Computed values

- Ag3SiS4 [Pmn21]: r²SCAN real part of the dielectric function at 633 nm 3.5, Im(ε) at 633 nm 1.0
- rhombohedral CaY2Ir9 [R-3m, #166]: r²SCAN real part of the dielectric function at 633 nm -10, Im(ε) at 633 nm 34
- hexagonal Y2RhGa3 [P63/mmc, #194]: r²SCAN real part of the dielectric function at 633 nm 6.1, Im(ε) at 633 nm 23
- LaMg2Al10 [Fmmm]: r²SCAN real part of the dielectric function at 633 nm -34, Im(ε) at 633 nm 28
- cubic HfFe4Ga [F-43m, #216]: r²SCAN real part of the dielectric function at 633 nm 1.1, Im(ε) at 633 nm 23
- rhombohedral Ba2Pt6ZnSi [R-3m, #166]: r²SCAN real part of the dielectric function at 633 nm 3.8, Im(ε) at 633 nm 21
- cubic CaIn [Pm-3m, #221]: r²SCAN real part of the dielectric function at 633 nm -12, Im(ε) at 633 nm 12
- monoclinic Y2Ru2B2C [C2/m, #12]: r²SCAN real part of the dielectric function at 633 nm 6.1, Im(ε) at 633 nm 18
- Pt4AuSe8 [F-43m]: r²SCAN real part of the dielectric function at 633 nm 12, Im(ε) at 633 nm 11
- monoclinic Mg4Ag3Ga2 [C2/m, #12]: r²SCAN real part of the dielectric function at 633 nm -21, Im(ε) at 633 nm 22
- orthorhombic Hf3Zr2Rh3 [Immm, #71]: r²SCAN real part of the dielectric function at 633 nm -7.1, Im(ε) at 633 nm 24
- orthorhombic LaPd2Al10 [Fmmm, #69]: r²SCAN real part of the dielectric function at 633 nm -17, Im(ε) at 633 nm 31
- Cu5Zn [C2/m]: r²SCAN real part of the dielectric function at 633 nm -13, Im(ε) at 633 nm 3.8
- orthorhombic La2Ir5Ge4 [Fmmm, #69]: r²SCAN real part of the dielectric function at 633 nm 0.15, Im(ε) at 633 nm 16
- hexagonal Zr5Si3P [P63/mcm, #193]: r²SCAN real part of the dielectric function at 633 nm 6.8, Im(ε) at 633 nm 21
- orthorhombic ScCuZn [Amm2, #38]: r²SCAN real part of the dielectric function at 633 nm -7.7, Im(ε) at 633 nm 14
- rhombohedral ScZr3Ni8 [R3m, #160]: r²SCAN real part of the dielectric function at 633 nm -15, Im(ε) at 633 nm 27
- cubic Ti4Zn2O [Fd-3m, #227]: r²SCAN real part of the dielectric function at 633 nm 4.4, Im(ε) at 633 nm 21
- orthorhombic CaRu2Ga3 [Cmcm, #63]: r²SCAN real part of the dielectric function at 633 nm -5.9, Im(ε) at 633 nm 11
- tetragonal Mg2TiRh4Sn [P4/mmm, #123]: r²SCAN real part of the dielectric function at 633 nm 9.2, Im(ε) at 633 nm 21
- rhombohedral Ac2Rh [R-3m, #166]: r2SCAN+rVV10 real part of the dielectric function at 633 nm -0.67, Im(ε) at 633 nm 18
- Mg6Rh5Pt [Immm]: r²SCAN real part of the dielectric function at 633 nm -6.7, Im(ε) at 633 nm 14
- rhombohedral Ca2Au15Sb2 [R-3m, #166]: r²SCAN real part of the dielectric function at 633 nm -10, Im(ε) at 633 nm 15
- tetragonal Ta5Zn [P4/mmm, #123]: r²SCAN real part of the dielectric function at 633 nm -6.1, Im(ε) at 633 nm 22